* SiHCl3 on Si-terminated Mo3Si(110) with a preadsorbed PF3 density of 3.7 × 10¹⁴ cm⁻², simulation cell of 1.35 nm² in the surface plane: RPBE//rev-vdW-DF2 (remark: the same calculation in rev-vdW-DF2 missed its lab check on clean surfaces; it binds differently on the clean surface) ΔE_ads relative to the clean surface (positive = weaker adsorption) 0.33 eV
* Ta substituting for Al at the Σ5 (310)[001] symmetric tilt grain boundary in L12 Al3Sc, 0.95 solute atoms per nm²: r²SCAN + Landauer transport (remark: this method missed its lab check on pure metals' clean boundaries; may not be converged) excess specific resistance relative to the clean boundary 0.12 fΩ m², specific resistance 1.91 fΩ m², average electron reflection coefficient 52.6 %, Landauer conductance divided by cross-sectional area 0.2745 ×10¹⁵ S/m²
* the reaction Ti(NH3)CpCl* → Ti(NH3)(Cp)* + Cl* on N/Ti-terminated TiN(100): harmonic transition-state theory on rev-vdW-DF2 (remark: this method missed its lab check on barriers) log10 k_fwd (s⁻¹) at 200 °C 5.2, log10 k_fwd (s⁻¹) at 300 °C 6.6, log10 k_fwd (s⁻¹) at 400 °C 7.5
* zinc-blende ZnSe (space group F-43m), vacancy of Zn, net spin 1 μB at charge +1 and 0 μB at charge 0: HISS + one-dimensional multiphonon theory with HSE06 coupling (remark: the same atoms are lower as another defect; from an extrapolated curve; near or past the s-wave limit, so it only shows fast capture; such values missed their lab check badly, and real capture can be far faster) direct nonradiative multiphonon hole capture cross section at T = 300 K, initial charge state 0 1.1e-13 cm²
* Ir(111)-(2×2)-O (θ = 1/4, fcc sites), Cl atom (bonded to Si) of intact adsorbed SiMe2Cl2, coverage 0.98 × 10¹⁴ cm⁻²: PBEsol ΔSCF on r²SCAN+rVV10 geometries (remark: not checked against measurements; at best metastable, as a reacted form is lower; the hole is probably overscreened in this small cell) core-level Cl 2p3/2 binding-energy shift (relative to Cl bonded to Si in gaseous SiMe2Cl2, after adding the adsorbate-free surface's work function) -0.38 eV
* hydroxylated hexagonal La2O3(0001) with a surface OH concentration of 10.0 × 10¹⁴ cm⁻², reaction O-H* + O-Zr(NEtMe)3* → (O)2Zr(NEtMe)2* + HNEtMe (later ligand exchange; following O-H* + Zr(NEtMe)4 → O-Zr(NEtMe)3* + HNEtMe; the grafted Zr is bonded to one O and one OH of the surface), 1.20 nm² slab cell: r²SCAN+rVV10 R(H-N) in the transition-state geometry, new bond 1.41 Å, R(Zr-O) in the transition-state geometry, new bond 2.23 Å, R(O-H) in the transition-state geometry, bond broken 1.15 Å, R(Zr-N) in the transition-state geometry, bond broken 2.39 Å, lower bound on the size of the imaginary frequency along the reaction coordinate at the TS 780 cm-1
* monoclinic P21/c ZrO2 with 12.5% cation-site Ho doping and 3.12% of O sites vacant for charge compensation, zero stress, one Zr28Ho4O62 special quasirandom structure (SQS): HSE06 on r²SCAN+rVV10 geometries (remark: not checked against measurements; a more distorted form of the stress-free polar phase is lower; 4f levels left out) ΔE_HOMO relative to the polar Pca2_1 phase, aligned at the anions -0.05 eV, CBM position referenced to the CBM of the polar Pca21 phase, using anion alignment 0.05 eV
* clean β-Ga2O3(010) slab, Cl atom (bonded to 2 Ga of the surface) of reacted SiMe3Cl (split into C3H9Si (on O) and Cl (on Ga)), coverage 0.73 × 10¹⁴ cm⁻²: HSE06 ΔSCF on r²SCAN+rVV10 geometries (remark: not checked against measurements; the surface is metastable, as it has a lower form; other products may be lower) ΔBE(Cl 2p3/2) relative to gas-phase (CH3)3SiCl (Cl bonded to Si) 0.07 eV
* NH2/NH-terminated β-Si3N4(0001) (6.0 NH2/nm², 6.0 NH/nm²), etch step (*N)SiF3 + H2S(g) → *NH + SiF3(SH)(g) (H2S breaking the last Si-N back bond; once the site has reacted with 2 HF; the site also has a dative bond), periodic slab with a lateral area of 1.50 nm²: RPBE//r²SCAN+rVV10 (remark: r2SCAN+rVV10 missed its lab check on barriers; other bonds change too; the reference surface relaxed to a lower form) barrier height ΔE‡ above the adsorbed pre-reaction complex 1.46 eV, transition state energy ETS referenced to the free reactants 1.49 eV, transition-state energy relative to the adsorbed products 1.60 eV, overall barrier height (greatest energy of any state above any preceding one, desorption steps included) 1.49 eV
* Ge(100) 2×1 with both atoms of every dimer bearing one H, etch step (*Ge)GeF3 + F(g) → *Ge• + GeF4(g) (F• breaking the last Ge-Ge back bond; once the site has reacted with 2 HF), lateral cell area of 1.28 nm²: r²SCAN+rVV10 ΔZPE of reaction (separated reactants → separated products) 0.05 eV
* Cu(P(CH3)3)Cp adsorbed on Al-terminated θ-CuAl2(001) precovered with 21.9 Cu per nm², 1.83 nm² cell: rev-vdW-DF2 (remark: the layer has a lower arrangement that the search missed; the layer is metastable) net Bader charge of the adsorbate 0.01 e, work function change upon adsorption, ΔΦ -0.82 eV, wavenumber of the stiffest harmonic adsorbate mode 3138 cm-1
* a-GeO2, one NH3 molecule, at one cell's bottleneck, in a ring of 11 Ge and 11 O atoms, centred 1.67 Å from the nearest atom of the undisturbed glass, closest contact H to O 2.16 Å: r²SCAN on r²SCAN+rVV10 geometries (remark: not checked against measurements; a learned potential made the glass; a lower path may be missing) activation energy for permeation, from the gas phase to the top of the easiest path through the glass 0.19 eV, diffusion barrier (highest point on the lowest-barrier path through the glass, relative to the lowest-energy site) 1.32 eV
* amorphous 1:1:4 indium-gallium-zinc oxide, O atom (bonded to 4 Zn; 3.00 Å from the defect) at an O vacancy with one H 3.0 Å away (charge -1; as H on metal; the missing O was bonded to 1 In and 2 Zn; the metals nearest to the vacant site are In at 1.5 Å, Zn at 1.7 Å, Zn at 2.6 Å, Ga at 3.1 Å and Zn at 3.1 Å): LAK on r²SCAN geometries (remark: such values missed their lab check; a learned potential made the glass; metals trap two of the electrons, and in HSE06 such forms are almost never as stable as charge +1) ¹⁷O quadrupole coupling constant (C_Q) -1.82 MHz
* W(110) (clean surface), Al atom (bonded to 3 C, and to 3 W of the surface) of intact adsorbed AlMe3, coverage 0.88 × 10¹⁴ cm⁻²: r²SCAN+rVV10 (remark: at best metastable, as a reacted form is lower) distance from Al to its nearest bonded C neighbour 2.00 Å, longest Al–C bond length 2.01 Å, shortest Al(adsorbate)–W(surface) bond length 2.69 Å, largest Al(adsorbate)–W(surface) bond distance 2.73 Å, vertical offset Δz from the highest non-H atom of the pre-adsorption surface 2.2 Å
* gaseous Ga(C5Me5)Me, name: methyl(pentamethylcyclopentadienyl)gallium: G0W0@ωB97X-D3(BJ)//ωB97X-D3(BJ) (remark: not checked against measurements) binding energy of occupied level 25, counted from the highest, with levels of like energy grouped 24.5 eV, binding energy of occupied level 26, counted from the highest, with levels of like energy grouped 24.6 eV, binding energy of occupied level 27, counted from the highest, with levels of like energy grouped 24.6 eV, binding energy of occupied level 28, counted from the highest, with levels of like energy grouped 24.8 eV, binding energy of occupied level 29, counted from the highest, with levels of like energy grouped 26.8 eV
* (101) surface of α-cristobalite SiO2 with 4.9 Q³ silanols/nm², band of the rock of CH3 bonded to C (mixed with the skeletal bend at N bonded to two C and Hf; Hf-N stretch of N bonded to two C and Hf; the 6th highest in wavenumber of 7 such; one mode per cell) at the reacting site after the step O-H* + Hf(NEt2)4 → O-Hf(NEt2)3* + HNEt2, lateral cell size 1.6 nm²: DFT (PBEsol) (remark: not checked against measurements; the product may have lower forms) IIR per cell (E ⊥ surface) 3.8 km/mol